compound	symmetry	case	functional	remark	result
monoclinic hafnium oxide	P2₁/c	defect pair of nitrogen in an interstitial position and substitutional silicon on the hafnium site, charge +2, spin 1/2, about C1 symmetry, nucleus: O with 1 N at 1.30 Å and 2 Hf at 2.18 to 2.41 Å, 1.3 Å from the atom with the most spin	HSE06	-	isotropic hyperfine parameter a for ¹⁷O -22.1 MHz; anisotropic ¹⁷O hyperfine coupling constant b (A∥ = a + 2b) -37.4 MHz; nuclear quadrupole coupling constant of ¹⁷O -12.6 MHz; electric field gradient asymmetry parameter 0.29; N↑ − N↓ in the atom's Voronoi cell 0.204 electrons; local s-channel spin population (PAW-sphere projection) 0.004 electrons
alpha-Al2O3	R-3c	Si on Al's site next to Si on Al's site, charge -1, spin 1/2, about C3 symmetry, nucleus: O with 1 Si at 1.79 Å and 3 Al at 1.85 to 2.03 Å, 1.79 Å from the atom with the most spin, mean of 3 alike	DD-PBE0 on HSE06 geometries	this charge is never the stable one	isotropic hyperfine parameter a for ¹⁷O -70.1 MHz; anisotropic ¹⁷O hyperfine coupling constant b (A∥ = a + 2b) -11.4 MHz; nuclear quadrupole coupling constant of ¹⁷O 1.92 MHz; N↑ − N↓ in the atom's Voronoi cell 0.071 electrons
monoclinic ZrO2	P21/c	Mn on Zr's site, charge -2, spin 5/2, about C1 symmetry, nucleus: O with 2 Zr at 1.97 to 2.08 Å and 1 Mn at 2.09 Å, 2.09 Å from the atom with the most spin	HSE06	-	isotropic hyperfine parameter a for ¹⁷O -7.78 MHz; anisotropic ¹⁷O hyperfine coupling constant b (A∥ = a + 2b) -1.18 MHz; nuclear quadrupole coupling constant of ¹⁷O 0.35 MHz; electric field gradient asymmetry parameter 0.51; N↑ − N↓ in the atom's Voronoi cell 0.050 electrons; local s-channel spin population (PAW-sphere projection) 0.004 electrons